adsorbed pyridine on a clean GaSb(110) surface, coverage 0.63 per nm², intact by RPBE-D3//r2SCAN+rVV10 (remark: the same calculation in r2SCAN+rVV10 missed its lab check) -> adsorption energy, defined as E(adsorbate/surface) − E(surface) − E(free adsorbate) -0.97 eV
m-HfO2, hydrogen interstitial adjacent to substitutional niobium on the hafnium site, charge -1, spin 1/2, about C1 symmetry, nucleus: O with 2 Hf at 2.01 to 2.09 Å, 1 Nb at 2.10 Å and 1 H at 2.13 Å, 2.1 Å from the atom with the most spin by r2SCAN on HSE06 geometries -> ¹⁷O C_Q -1.86 MHz, integrated spin magnetization in the atom's Voronoi volume 0.035 electrons
reactant complex of the gas-phase ligand exchange YCp3 + AlH3 → YHCp2 + AlH2Cp, singlet by PW6B95-D3(BJ)//ωB97X-D3(BJ) (remark: not checked against measurements) -> ΔH(298 K) relative to separated reactants -55.0 kJ mol⁻¹
reaction HI* → H* + I* on Ru/Si-terminated CsCl-type RuSi(110) precovered with 5.1 I per nm², 0.97 nm² cell by harmonic transition-state theory on optB88-vdW//rev-vdW-DF2 (remark: the same calculation in rev-vdW-DF2 missed its lab check on clean surfaces' barriers; the layer rearranges into a higher form than its reference, and a lower one may exist) -> base-10 logarithm of the per-site reverse rate constant in s⁻¹ at 300 °C and unit coverages 8.3
a C dangling bond (backed by three Si) with added F near the interface of SiO2 on the polar faces of 4H-SiC (model 3), 0.9 Å into the 4H-SiC from interface 2, the C face, (000-1), of 4H-SiC against SiO2 by HISS (remark: one site in one model; the site was built around H, so may be tight; a lower structure may be missing; not checked against measurements) -> reaction energy ΔE for passivation with F2 molecules as the atom reservoir (ΔE < 0 if exothermic, E_F at midgap in 4H-SiC) -2.91 eV, energy of passivation by HF with release of 1/2 H2 (exothermic if negative), Fermi level at mid-gap of 4H-SiC 0.13 eV
one Cs atom on free-standing monolayer 1H-MoSe2 with O in place of one Se of the upper face, where it lands from above, in a periodic sheet of 81 atoms by HSE06+rVV10 on r2SCAN+rVV10 geometries (remark: the spin state depends on the k-mesh) -> energy of the highest occupied state referenced to the atom-side vacuum level -3.54 eV, bottom empty electronic level, measured from the vacuum level on the side where the atom sits -3.22 eV
alpha-Al2O3 (R-3c), aluminum vacancy adjacent to substitutional carbon on the aluminum site, charge +2, spin 2, about C1 symmetry, nucleus: O with 4 Al at 1.87 to 1.99 Å, 9.97 Å from the atom with the most spin by r2SCAN on HSE06 geometries (remark: the ground state is unsure) -> ¹⁷O C_Q 3.12 MHz, integrated spin magnetization in the atom's Voronoi volume 0.140 electrons
HfZrO4 (Pc), substitutional nitrogen on the oxygen site adjacent to substitutional gallium on the hafnium site, polar orthorhombic phase, Hf and Zr in alternate (001) planes, charge +2, on the O site with 2 Hf at 2.12 to 2.24 Å and 2 Zr at 2.15 to 2.26 Å, atom: Ga with 4 O at 1.85 to 2.02 Å and 1 N at 1.96 Å, part of the defect by PBEsol ΔSCF on r2SCAN geometries (remark: such values missed their lab check, which had only other elements) -> Ga 2p binding energy minus that of gallium substituting for hafnium in charge state -1 0.31 eV
MoI4 adsorbed on Si-terminated Mo3Si(110) precovered with 17.7 Si per nm², 1.35 nm² cell by rev-vdW-DF2 (remark: this method missed its lab check on clean surfaces; the surface itself rearranges; it may split as it lands; the search may have missed a lower arrangement of the layer) -> shift in adsorption energy vs. the clean surface (positive if weaker) 0.66 eV
isolated TiO2(001) slab of 6 cation planes built from the α-PbO2-like Pbcn phase, indexed on a 4.5 × 5.5 × 4.9 Å cell, 2×1 cell, with 3 H2O taken up on each face per 50 Å² cell by LDA on r2SCAN+rVV10 geometries (remark: the same calculation in r2SCAN+rVV10 missed its lab check) -> surface energy (mean of both faces, relative to the crystal and free H2O at 0 K) -0.21 J m-2, binding energy per adsorbed H2O relative to the pristine film (negative for favorable binding) -1.719 eV
hydroxylated MgO(111), with 13.1 bridging OH per nm², etch step *Mg + *OH + HCl(g) + H2O(g) → *Mg-Cl + H2O(g) + H2O(g) (HCl turning OH into H2O, with H2O as the proton's relay), 0.91 nm² cell by RPBE//r2SCAN+rVV10 (remark: not checked against measurements) -> ΔE (separated reactants → separated products) -0.25 eV, reaction energy from separated reactants to adsorbed products -0.53 eV, ΔE_des for removal of both gas-phase products 0.28 eV
amorphous-phase HfSiO4, reaction Si-O + HBr → Si-Br + H-O of one molecule with one Si-O bond, at one 1.62 Å bond picked as typical, with the attacked Si bonded to 4 O, and the leaving O to 2 Si at an angle of 138° to the bond by r2SCAN+rVV10 (remark: this method missed its lab check on reaction energies; a learned potential made the glass; other bonds change too; the search is unsure in glasses with a metal) -> reaction energy relative to the gas-phase molecule and the pristine glass (negative = exothermic) 0.69 eV
Ge, hydrogen interstitial adjacent to a germanium vacancy, at the measured lattice, charge -2, spin 1/2, about Cs symmetry, nucleus: Ge with 4 Ge at 2.46 to 2.52 Å, 4.47 Å from the atom with the most spin, mean of 2 alike by DD-PBE0 on HSE06 geometries (remark: probably depends on the cell's size; sensitive to the k-mesh; the isotropic part lacks core polarization) -> isotropic component of the germanium-73 hyperfine tensor -5.10 MHz, ⁷³Ge dipolar hyperfine constant T (A∥ = a_iso + 2T) -0.80 MHz
RhAl (Pm-3m), molybdenum diffusion via vacancies, on Al's site, paired with a vacancy of Al by PBEsol on r2SCAN geometries (remark: not checked against measurements) -> solute–vacancy binding energy (positive = attractive) 0.10 eV
a-InGaZnO (In:Ga:Zn = 3:1:1), 14 O atoms (those within 4 Å of the defect) at an O vacancy holding one H (charge +1; as H on metal; the missing O was bonded to 2 In and 2 Zn; nearest metals Zn at 1.7 Å, Zn at 1.8 Å, In at 2.5 Å, In at 2.7 Å and Zn at 3.6 Å) by DFT (r2SCAN) (remark: not checked against measurements; a learned potential made the glass; without the cell's charged background, about 0.2 eV higher per unit of positive charge) -> site-averaged initial-state O 1s CLBE shift relative to the same sites without the defect 0.14 eV
gas-phase dissociative ionization e⁻ + BMe2(NiPr2) → BMe2 + NiPr2⁺ (rearranged) + 2 e⁻ by r2SCAN-D4//ωB97X-D3(BJ) (remark: not checked against measurements) -> thermochemical threshold at 0 K 9.42 eV